When SnGe3Si4C8 (R3m, rhombohedral) is calculated with DFT-PBEsol, the hole conductivity effective mass (directional harmonic mean) is 0.461 m₀ and the formation energy referenced to the R3m phases of SnSiC2 and GeSiC2 is 17.00 meV per atom.